First-principles data

Crystal & Symmetry & Case & Functional & Remark & Result & measured \\
\hline
Sm$_{2}$RhGe$_{3}$ & No. 194 & - & r2SCAN & - & B$_{0}$ 98 GPa & - \\
Li$_{2}$MgSnS$_{4}$ & No. 82 & - & HSE06 & - & calculated smallest valence-to-conduction band separation at the same k-point 3.67 eV; calculated E$_{g}$ (with SOC) 3.65 eV; theoretical density 2.65 g cm⁻³; energy above the convex hull of competing phases -13 meV per atom & - \\
Y$_{3}$Pd(PO$_{4}$)$_{4}$ & No. 1 & - & HSE06 & - & calculated smallest valence-to-conduction band separation at the same k-point 2.63 eV & - \\
Ca$_{7}$CdNb$_{16}$O$_{32}$ & No. 8 & - & r2SCANh & - & enthalpy of formation -2.9 eV/atom & - \\
Zn$_{2}$AlO$_{2}$N & No. 44 & - & HSE06 & - & calculated smallest valence-to-conduction band separation at the same k-point 1.96 eV; theoretical density 4.97 g cm⁻³; energy above the convex hull of competing phases 111 meV per atom & - \\
CsSmCdSe3 & Cmcm & - & HSE06 & 4f levels left out & calculated smallest valence-to-conduction band separation at the same k-point 3.04 eV & band gap = 2.45 eV (single crystal, (001) face) \\
Pr$_{3}$Si$_{2}$ & No. 127 & (201) slab & r2SCAN & - & E$_{surf}$ 1.0 J m-2 & - \\
NiMnV$_{4}$O$_{12}$ & No. 2 & - & r2SCAN+U & - & B$_{0}$ 72 GPa & - \\
Fe$_{2}$CoAl$_{4}$ & No. 12 & - & r2SCAN & - & calculated energy band gap 0.0 eV & - \\
Ni$_{2}$TiSi & No. 194 & (0001) slab, no spin & r2SCAN & - & E$_{surf}$ 2.4 J m-2 & - \\
AgPt$_{5}$Se$_{8}$ & No. 216 & (111) slab, another cut & r2SCAN & - & E$_{surf}$ 0.6 J m-2 & - \\
Sr$_{2}$PdSn$_{6}$ & No. 64 & - & r2SCAN & - & enthalpy of formation -0.5 eV/atom & - \\
Ag2MgSiS4 & I-42m & (001) surface & r2SCAN & - & ionisation energy 5.2 eV & - \\
Na$_{2}$In$_{2}$SiS$_{6}$ & No. 9 & - & r2SCAN+rVV10 & - & net spin moment 0.0 μB per atom & - \\
ThPtAl$_{4}$ & No. 63 & - & r2SCAN & - & B$_{0}$ 110 GPa & - \\
CdAl$_{2}$GeN$_{4}$ & No. 31 & (120) slab & r2SCAN & - & E$_{surf}$ 1.8 J m-2 & - \\